Calculated properties

With DFT-r2SCAN, we obtain for Ga2AuMg2 (C2/m, No. 12) a colour CIELAB (L*) of 85, a colour CIELAB (a*) of -1, a colour CIELAB (b*) of -2 and a colour CIELAB (C*) of 2.
With r²SCAN+rVV10, we obtain for InCuSrTe3 (P21/m, No. 11) a formation energy of -0.82 eV per atom.
With DFT-r2SCAN, we obtain for Y4Ir7Ga6 (Im-3m) an interband ε2 (3 eV) of 19 and an interband ε2 (5 eV) of 9.0.
With DFT-r2SCAN, we obtain for Al2Zn (P-3m1, No. 164) a quadrupole coupling size (Al) of 1.04 MHz and a highest NQR line (Al) of 0.311 MHz.
Calculations on Ni3TiSc2 (Immm, No. 71) with DFT-r2SCAN yield an absorption of a small sphere in water (400 to 700 nm) of 14 μm²/μm³ and an absorption of a small sphere in water (700 to 1350 nm) of 5.1 μm²/μm³.
Calculations on TiZrC2 (R-3m, No. 166) with DFT-r2SCAN yield a shear modulus of 175 GPa, a Young's modulus of 423 GPa, a Poisson ratio of 0.21, a density of 5.83 g/cm³, a hydrostatic bulk modulus of 241 GPa and a universal anisotropy index of 0.00.
Calculations on Pt6Cu5Ge (Cmmm) with DFT-r2SCAN yield an absorption of a small sphere in water (400 to 700 nm) of 16 μm²/μm³ and an absorption of a small sphere in water (700 to 1350 nm) of 5.2 μm²/μm³.
Calculations on SmKHP3O10 (P-1, No. 2) with DFT-r2SCAN yield a distance to the next valence band of 0.09 eV.
With DFT-r2SCAN, we obtain for RhScLaSi2 (I-4m2, No. 119) a resistivity times mean free path along worst axis of 23.0 ×10⁻¹⁶ Ω m².
Calculations on Ti3VIn2 (P-3m1) with DFT-r2SCAN yield a volume of 18.0 Å³ per atom.
With DFT-r2SCAN, we obtain for Mn2Ta3 (P4/mmm, No. 123) an elastic constant (C11) of 451 GPa, an elastic constant (C12) of 126 GPa, an elastic constant (C13) of 156 GPa, an elastic constant (C33) of 393 GPa, an elastic constant (C44) of 101 GPa and an elastic constant (C66) of 86.2 GPa.
Calculations on BiInCoLa2 (P4/mmm, No. 123) with r²SCAN+rVV10 yield a mean Bader charge (La) of 1.22 e, a mean Bader charge (Co) of -1.00 e, a mean Bader charge (In) of -0.03 e and a mean Bader charge (Bi) of -1.41 e.